Simulation summary

MnTi3Se6 in R-3; Boltzmann equation in r²SCAN; fractional contribution of intermode tunnelling to κph at T = 300 K from the phonon Boltzmann equation in r2SCAN 10.02 %; r2SCAN BTE mode-averaged phonon linewidth normalized by frequency at 300 K 3.28 %
Na2USe3 in C2/m; r²SCAN+U; calculated minimum vertical gap between the valence and conduction bands 1.18 eV
NdB6 in Pm-3m; r²SCAN, for the best-conducting or the mean polarisation; first plasmon energy Ep (best-conducting or mean polarisation) 1.97 eV
K2Ni3F8 in C2/m; r²SCAN+U (remark: the magnetic order is undecided); net spin moment 0.46 μB/atom
Sr4CaO5 in R-3m, temperature: 600; Boltzmann equation in r²SCAN; average lattice thermal conductivity at 600 K (r2SCAN) 3.5 W m-1 K-1; lattice contribution to the thermal conductivity along the least conducting axis at 600 K, calculated by solving the BTE with the r²SCAN functional 3.29 W m-1 K-1; ratio of maximum to minimum directional lattice thermal conductivity at 600 K from the Boltzmann transport equation with the r2SCAN functional 1.09; r2SCAN BTE mode-averaged phonon linewidth normalized by frequency at 600 K 6.77 %; fractional contribution of intermode tunnelling to κph at T = 600 K from the phonon Boltzmann equation in r2SCAN 11.91 %
Sr3GeO5 in I4cm; r²SCAN; incompressibility 82 GPa
perovskite RbUO3; r²SCAN+U (remark: without scattering by spins); lattice thermal conductivity along the a axis at 300 K from the Boltzmann transport equation with r2SCAN+U 8.59 W m-1 K-1; lattice thermal conductivity along the b axis at 300 K (BTE, r2SCAN+U) 8.59 W m-1 K-1; lattice thermal conductivity along the c axis at 300 K (BTE, r2SCAN+U) 8.59 W m-1 K-1; lattice thermal conductivity along the most conductive direction at 300 K (BTE, r2SCAN+U) 8.59 W m-1 K-1; r2SCAN+U BTE mean phonon thermal conductivity at 300 K neglecting phonon-isotope scattering 8.63 W m-1 K-1
Bi4Sb3Te in R3m; r²SCAN+rVV10; enthalpy of formation -0.01 eV/atom
Pr4GaSe3 in R-3m; r²SCAN; shear modulus 32 GPa; Young's modulus E 84 GPa
Fe5C2 in C2/c, (111)-oriented surface; r²SCAN; WF 3.93 eV
Pd8Ge2Si in C2/m, (100)-oriented surface; r²SCAN; surface energy per unit area 1.34 J m⁻²
Ca2NH in Fd-3m; r²SCAN; enthalpy of formation -0.94 eV/atom
Tl2SnO3 in Pnma; Meep, on r²SCAN with the gap of HSE06; metalens zone efficiency at 365 nm 13.2 %
V2MoRu in F-43m; r²SCAN; enthalpy of formation -0.17 eV/atom
Na3SbO4 in P2/c; r²SCANh (remark: without LO-TO splitting); highest phonon wavenumber at q = 0 (without LO–TO splitting) 680 1/cm
ThMg in Pm-3m; r²SCAN; width of the photon-energy interval showing hyperbolic behaviour 0.00 eV; chroma in the L*a*b* color space 1; CIELAB lightness 87; redness (a*) 1; colour coordinate b* 0.0; minimum plasma frequency over polarization directions 3.76 eV